Simulation summary

HSE run on Na4Cd2As2O (I4/mmm) finished: calculated minimum direct band gap = 0.70 eV, volumetric mass density = 4.32 g/cm^3, energy relative to competing phases = 19 meV per atom